{"compound": "TaVN2", "space_group": "Imm2", "method": "MACE-MPA-0 (machine-learned potential)", "shear modulus (Hill average) [GPa]": 122.8, "Young's modulus (Hill average) [GPa]": 326.1}